{"compound": "rosiaite-type PbSb2O6", "method": "r2SCAN meta-GGA", "crystallographic density D_x [g/cc]": 6.85, "E_hull (compound itself excluded from the hull) [meV/atom]": -82, "cohesive energy [eV per atom]": 4.32}
{"compound": "monoclinic Na3RhF6", "space_group": "P21/c", "method": "DFT (PBEsol)", "average volume per atom [A^3/atom]": 12.7}